Simulation summary

Task: estimate the DFT (r2SCAN) result for C1 Ta2 [Pnnm, No. 58].
Answer: electron-phonon coupling constant λ 0.220 and electrons' mean free path at 300 K 12.32 nm

Task: estimate the HISS result for Al2 La1 Pt2 Sc1 [P$\bar{3}$m1, No. 164] (pressure: 12 GPa).
Answer: density of states within about 0.2 eV of the Fermi level 0.396 states/eV per atom

Task: estimate the PET-OMAD-S (machine-learned potential) result for Cu1 La1 Mg1 P2 [P3m1, No. 156].
Answer: shear modulus (Hill average) 35.05 GPa, Young's modulus (Hill average) 91.37 GPa, elastic constant C11 128.4 GPa, elastic constant C12 52.05 GPa, elastic constant C13 54.99 GPa and elastic constant C33 116.2 GPa

Q: What does DFT (r2SCAN) give for CrPt2Pd [P4/mmm] (remark: without LO-TO splitting)?
A: The highest zone-center phonon is 218 cm-1.

Task: estimate the AM05 result for Ga2 Pb1 Te4 [C2/m, No. 12].
Answer: density of states within about 0.2 eV of the Fermi level 0.221 states/eV per atom

Q: What does DFT (r2SCAN) give for Hf2 O8 Si1 Zr1 [I$\bar{4}$, No. 82]?
A: The mean electronic relative permittivity is 4.439, the long-wavelength refractive index (mean over directions) is 2.107 and the birefringence (extraordinary less ordinary index) is -0.068.

Q: What does SevenNet-0 (machine-learned potential) give for C2 Ge3 Sn1 [Cm, No. 8] (pressure: 4 GPa) (remark: doubtful: it relaxed to a cell whose proportions differ from the given one's by over 8%)?
A: The volume is 16.3 Å³/atom.

Task: estimate the optB86b-vdW result for Ag1 Bi1 O1 Se1 [P4/nmm, No. 129].
Answer: hole mass (harmonic mean over directions) 0.403 m_e

Task: estimate the HSE12s result for Ni1 P1 Se3 [C2/m, No. 12] (ε$_{biax}$ = +3.6% in the (001) plane, all other strains zero) (remark: not the ground state).
Answer: largest spin moment on one atom 1.663 μB

Q: What does rVV10 give for Al1 Hf4 Ru1 [I422, No. 97]?
A: The density of states within about 0.2 eV of the Fermi level is 1.025 states/eV per atom.

Task: estimate the DFT-LDA result for O1 Pt2 S1 [Fmmm, No. 69] (remark: doubtful: it includes the strain energy of another functional's geometry).
Answer: formation energy -0.44 eV/atom

Q: What does GFN1-xTB (tight binding) give for As3 Ga7 P2 Sb2 [R3m, No. 160]?
A: The bulk modulus is 59 GPa.

Task: estimate the DFT (r2SCAN) result for Co1 Ir3 W2 [R$\bar{3}$m, No. 166] (in the unit cell of Nb$_{2}$CoIr$_{3}$) (remark: doubtful).
Answer: lowest optical phonon at the zone centre (negative if imaginary) -117.3 cm⁻¹

Task: estimate the WC result for Ba2 Ge1 Se6 Si1 [C2, No. 5] (remark: doubtful).
Answer: hole mass (harmonic mean over directions) 0.996 m_e

Q: What does PBE0 give for B1 In2 P3 [I$\bar{4}$m2, No. 119]?
A: The computed band gap is 1.76 eV.

Q: What does hybrid DFT (HSE06) give for SnGe3 [R3m] (+1% biaxial strain in the (0001) plane)?
A: The density of states within about 0.2 eV of the Fermi level is 0.028 states/eV per atom.

Q: What does optB86b-vdW give for Mg2 Sn1 Y3 [P$\bar{3}$m1, No. 164]?
A: The density of states within about 0.2 eV of the Fermi level is 0.732 states/eV per atom.

Q: What does MACE-MPA-0+D3(BJ) (machine-learned potential) give for TiClI3 [P63mc]?
A: The volume is 40.7 Å³/atom.

Q: What does optPBE-vdW give for Hf2ScCu3Al6 [C2/m]?
A: The density of states within about 0.4 eV of the Fermi level is 0.416 states/eV per atom and the energy of mixing from HfCuAl2 and ScCuAl2 in the P4/mmm structure is -3.341 meV/atom.

Task: estimate the hybrid DFT (HSE06) result for Al2 La6 O1 [Fm$\bar{3}$m, No. 225] (+1.5% [110] uniaxial strain).
Answer: density of states within about 0.2 eV of the Fermi level 0.705 states/eV per atom, energy relative to the unstrained cell 1.258 meV/atom and uniaxial stress, positive in tension 0.969 GPa

Task: estimate the r2SCAN+SOC result for Mo2 Nb2 Rh1 Ta1 [I4mm, No. 107].
Answer: volume 16.5 Å³/atom

Task: estimate the r2SCAN+D3(BJ) result for PoCl [C2/m] (+1.5% biaxial strain in the (001) plane).
Answer: lattice constant a 13.91 Å, lattice constant b 4.311 Å, lattice constant c 10.27 Å, density 6.426 g/cm³, mean distance to the nearest neighbour 2.752 Å and shortest distance from Po to its first shell of neighbours 2.555 Å

Q: What does DFT-LDA give for Pt3 V1 Y2 [R$\bar{3}$m, No. 166]?
A: The magnetic moment is 0.20 μB/atom.

Task: estimate the hybrid DFT (HSE06) result for Al1 As1 In3 P1 Sb2 [Cm, No. 8].
Answer: formation energy -0.26 eV/atom

Q: What does DFT (r2SCAN) give for Ca1 Li2 O1 Te1 [P4/mmm, No. 123] (in the unit cell of Li$_{2}$CaOSe)?
A: The computed band gap is 1.97 eV.

Task: estimate the hybrid DFT (HSE06) result for Fe5Ir [C2/m].
Answer: magnetic moment 2.62 μB/atom

Q: What does DFT (PBEsol) give for Al3 As1 Ga1 N3 [Pm, No. 6]?
A: The bulk modulus is 134 GPa.

Q: What does r2SCAN+D3(BJ) give for K1 Mg2 Rb1 Sb2 [P4mm, No. 99]?
A: The formation energy is -0.74 eV/atom.

Task: estimate the DFT (r2SCAN) result for BaSrO8 [C2].
Answer: volume 13.2 Å³/atom

Q: What does revPBE0+SOC give for Ge3 Se1 Sn2 Te4 [R3m, No. 160]?
A: The computed band gap is 0.91 eV.

Task: estimate the DFT (PBEsol) result for Al5 Cu1 La1 [P4/mmm, No. 123].
Answer: bulk modulus 77 GPa

Task: estimate the hybrid DFT (HSE06) result for Ge1 La1 N1 O2 [Imma, No. 74].
Answer: volume 11.4 Å³/atom